Computed values

Crystal  Symmetry  System  Theory  Remark  Result  observed
ordered Hf$_{0.4}$Ti$_{0.6}$N  I4/mmm  O$_\text{N}$ (next to 6 Ti), doped with 10% oxygen  DFT-PBEsol  -  cell length a 3.074 Å; c-axis lattice parameter 21.73 Å; mean dopant–neighbour distance over the 6 closest atoms 2.163 Å; relative change in mean atomic volume 0.169 %  -
CoPdPt2Ge2Si2  I4mm  -  MACE-MPA-0 (machine-learned potential)  -  ΔE$_f$ -0.36 eV/atom  -
HfTi$_2$Si$_3$C$_6$  P31m  B$_\text{C}$ (next to 3 Si and 1 Ti), doped with 5.56% boron  DFT-PBE  doubtful  computed largest E$_g$ near the Fermi energy 0.305 eV  -
3C-SiC  F-43m  P substituting for C, 1 in 16  DFT-PBEsol  -  cell length a 4.408 Å; mean dopant–neighbour distance over the 4 closest atoms 2.170 Å; relative change in mean atomic volume 3.434 %  -
ordered Sr$_3$Al$_{0.5}$Ga$_{0.5}$N$_3$  P$\bar{6}$  V$_\text{N}$ (q = 0) (next to 1 Ga), 28-atom supercell, referenced to the pure elements  DFT-r2SCAN  -  defect formation energy 1.67 eV  -
ZnSnPAs  R3m  (11$\bar{2}$0) surface plane, 4.1-Å-thick slab  DFT-PBE  -  VBM depth below vacuum 5.31 eV  -
AgSbTe2  R-3m  (11-20) surface, 4.4 Å film  revPBE+D3(BJ)  -  computed band-gap energy 0.73 eV  bulk AgSbTe2 (Fm-3m): band gap 0.01 eV (very narrow gap, indirect)
TaAs$_2$  C2/m  (1 0 0) surface plane, 16.2-Å-thick slab  DFT-PBE  doubtful: it includes the strain energy of another functional's geometry  surface energy per unit area 1.51 J/m^2  -
anhydrite (CaSO$_4$)  Cmcm  (1 0 0) surface plane, 10.5-Å-thick slab  DFT-r2SCAN  -  nearest-neighbor distance averaged over all atoms 1.620 Å; z$_{max}$ − z$_{min}$ of the slab's atomic positions 9.307 Å; min. internuclear distance 1.452 Å  -
InC  Fm-3m  neutral In interstitial, 32-atom cell, In-rich  DFT-r2SCAN  -  defect formation energy 3.46 eV  -
Hf4CN2  I4/mmm  (100) surface, 11.2 Å film  WC  -  computed band-gap energy 0.00 eV  -
ordered W$_{0.5}$Mo$_{0.5}$AsI  Pm  -  PBE+D3(BJ)  -  volume 22.4 A^3/atom  -
TaNbO$_5$  P1  -  DFT-r2SCAN  -  volume 12.8 A^3/atom  -
Sc$_3$InAlGaN$_6$  Cm  -  DFT-r2SCAN  -  polycrystalline transverse sound velocity 4.863 km/s; θ$_D$ from the mean sound velocity 727.7 K  -
Sn2Ge3SeTe4  Cm  (010) surface, 6.3 Å film  DFT-PBEsol  doubtful: the k-mesh, or the interpolation on it, may be too coarse  z$_{max}$ − z$_{min}$ of the slab's atomic positions 4.295 Å; min. internuclear distance 2.340 Å  -
FeB  Cmcm  (0 0 1) surface plane, 5.9-Å-thick slab  DFT-PBEsol  -  nearest-neighbor distance averaged over all atoms 1.918 Å; z$_{max}$ − z$_{min}$ of the slab's atomic positions 4.351 Å; min. internuclear distance 1.775 Å  -
ordered Zr$_{0.5}$Ti$_{0.5}$Si  -  (100)-cut slab, approximately 7 Å thick, indexed in the ordered unit cell, with W on the outermost Ti sites  DFT-r2SCAN  -  WF 4.02 eV  -
ordered Ba$_{0.5}$Sr$_{0.5}$SO$_3$  Pm  Bi$_\text{S}$ (site 2 of 2), doped with 25% bismuth  DFT (LDA)  doubtful  net spin magnetisation per cell 0.333 Bohr magnetons; maximum spin magnetic moment on a single atom 0.050 Bohr magnetons  -
Cs$_2$Tl$_2$Cl$_3$F$_3$  R3m  V$_\text{Tl}$ (q = 0) (site 2 of 2), 30-atom supercell, referenced to the pure elements  DFT-r2SCAN  doubtful: it includes the strain energy of another functional's geometry  defect formation energy 3.61 eV  -
HfS$_2$  -  isolated sheet  DFT-PBE  -  VBM depth below vacuum 6.40 eV  -
Sb$_2$Se$_2$Te  -  isolated sheet, in-plane strain ε$_{xx}$ = ε$_{yy}$ = +1.5%  DFT-PBE  doubtful  EA 4.57 eV  -
ordered YAlGe$_{0.5}$Si$_{0.5}$  Amm2  -  DFT-PBEsol  -  ΔE$_f$ -0.71 eV/atom  -
WMoIrCo$_2$Cu$_3$  Pm  -  MS2  doubtful: it includes the strain energy of another functional's geometry  WMoIrCo$_5$–WMoIrCu$_5$ mixing energy (Amm2 endmembers as reference) 74.58 meV per atom  -
YAl2Ge2  P-3m1  (11-20) surface, 6.4 Å film  DFT-PBEsol  -  density of states within about 0.2 eV of the Fermi energy 0.318 states/eV per atom  -
VWN2  Imm2  (100) surface, 8.5 Å film  DFT-PBE  -  surface energy per unit area 2.52 J/m^2  -
NaBS$_2$  P2$_1$/c  (1 1 0) surface plane, 8.5-Å-thick slab  RPBE  doubtful: it includes the strain energy of another functional's geometry  surface energy per unit area 0.24 J/m^2  -
Rh3Si2  P-3m1  -  revPBE  -  density of states within about 0.2 eV of the Fermi energy 0.247 states/eV per atom  -
CuCrBr4  P2/m  sheet, 1 layer  r2SCAN+rVV10  -  density of states within about 0.2 eV of the Fermi energy 0.626 states/eV per atom; near-E$_F$ spin polarization -1.92 %; maximum spin magnetic moment on a single atom 2.986 Bohr magnetons  -
Sb$_2$SeTe$_2$  R$\bar{3}$m  isolated sheet, 2-layer-thick film  HSEsol  -  EA 4.78 eV  -
ScAl3C3  P63/mmc  Sn substituting for Al (4-fold site), 1 in 18  DFT-PBEsol  -  energy of substitution 2.37 eV  -
ordered Si$_{1.5}$Sn$_{0.5}$C  P3m1  -  DFT-r2SCAN  -  volume 15.8 A^3/atom  -
hcp Y  -  (11$\bar{2}$0) surface plane, 3.6-Å-thick slab  DFT-r2SCAN  -  density of states within about 0.2 eV of the Fermi energy 2.742 states/eV per atom  -